Computed values

Calculations on neutral Sc on the Fe site (Sc_Fe) in tetragonal ScMnFe2C (space group P4/mmm) (supercell of 40 atoms) with DFT (PBEsol) yield a density of states within about 0.4 eV of the Fermi level of 0.919 states/eV per atom, a net spin moment of the cell of 0.000 μB and a largest spin moment on one atom of 1.516 μB.

With DFT (PBEsol), we obtain for an In atom occupying a Ge lattice site (In_Ge) in trigonal Zr3RuAl3Ge2 (space group P31m) (substituted fraction x = 1/6) a density of states within about 0.4 eV of the Fermi level of 0.536 states/eV per atom.

With BEEF-vdW, we obtain for orthorhombic Sr5InGe2 (space group Fmmm) a density of states within about 0.4 eV of the Fermi level of 0.752 states/eV per atom.

Calculations on a Ge atom occupying an Al lattice site (Ge_Al) in cubic Cu3Al (space group Pm-3n) (substituted fraction x = 1/8) with DFT (PBEsol) yield a density of states within about 0.4 eV of the Fermi level of 0.247 states/eV per atom.